Simulation summary

[r2SCAN] lithium superoxide (LiO₂) (P2₁/c), neutral oxygen-site vacancy (4-fold site), 24-atom supercell, O-rich conditions (remark: doubtful: it includes the strain energy of another functional's geometry): defect formation energy = 1.05 eV
[HSE06] SnSi₃C₂Ge₂ (Fmm2), neutral carbon-site vacancy, relative to the pure elements, supercell of 32 atoms (remark: doubtful: it includes the strain energy of another functional's geometry): defect formation energy = -0.16 eV
[PET-OMAD-S (machine-learned potential)] Bi₂Au₃Mg₈ (Cmmm), neutral magnesium-site vacancy (11-fold site), relative to the pure elements, supercell of 26 atoms: defect formation energy = 1.34 eV
[r2SCAN] MoRb₄S₄ (P4̄3m), neutral sulfur-site vacancy, relative to the pure elements, supercell of 36 atoms: defect formation energy = 3.47 eV
[SevenNet-0 (machine-learned potential)] CuBa₂F₆ (Cmce), neutral fluorine-site vacancy (5-fold site), relative to the pure elements, supercell of 36 atoms: defect formation energy = 2.89 eV
[optB88-vdW] Pt3Te8 (R-3), neutral Te vacancy (2-fold site), 33-atom cell, Te-rich (remark: doubtful: it includes the strain energy of another functional's geometry): defect formation energy = 1.39 eV
[HSE06] SnZn₄Au₃Ba₂ (C222), neutral zinc-on-gold antisite (4-fold site), relative to the pure elements, supercell of 30 atoms (remark: doubtful: it includes the strain energy of another functional's geometry): defect formation energy = 0.51 eV
[SevenNet-0 (machine-learned potential)] Bi4As3 (R-3m), neutral As interstitial, 28-atom cell, Bi-rich: defect formation energy = 0.56 eV
[PBEsol] Ca2Pd6As3 (P31m), neutral As-on-Pd antisite (10-fold site), 33-atom cell, from the pure elements: defect formation energy = 0.41 eV
[MS0] CdPb₃S₄ (Imm2), neutral sulfur-site vacancy (next to 2 Cd and 3 Pb), relative to the pure elements, supercell of 24 atoms (remark: doubtful: it includes the strain energy of another functional's geometry): defect formation energy = 2.01 eV
[PBEsol] Co₄SrO₈ (R3̄m), neutral oxygen-site vacancy (site 2 of 2), relative to the pure elements, supercell of 26 atoms: defect formation energy = 2.93 eV
[MS0] TiCuAl5 (R3m), neutral Cu-on-Al antisite (site 1 of 5), 28-atom cell, from the pure elements (remark: doubtful: it includes the strain energy of another functional's geometry): defect formation energy = -0.16 eV
[r2SCAN] InPt₉Ti₂ (P4/mmm), neutral indium-on-platinum antisite (site 2 of 4), relative to the pure elements, supercell of 24 atoms: defect formation energy = 0.86 eV
[PBEsol] Al₃In₅P₃As₅ (Pm), neutral arsenic-site vacancy (site 4 of 5), relative to the pure elements, supercell of 32 atoms: defect formation energy = 3.27 eV
[LDA] Mo4Al3 (I4/mmm), neutral Mo vacancy (next to 5 Al and 9 Mo), 35-atom cell, Al-rich (remark: doubtful: it includes the strain energy of another functional's geometry): defect formation energy = 2.10 eV
[PET-OMat-S (machine-learned potential)] AlB₅P₄As₂ (P3m1), neutral boron-site vacancy (site 3 of 5), relative to the pure elements, supercell of 36 atoms: defect formation energy = 2.95 eV